Computed values

| Compound | Symmetry | Case | Functional | Electron effective mass [m0] |
|---|---|---|---|---|
| Ba2SrTi3O9 | P4mm | -2.4% biaxial strain in the (001) plane | GGA-PBE | 0.67 |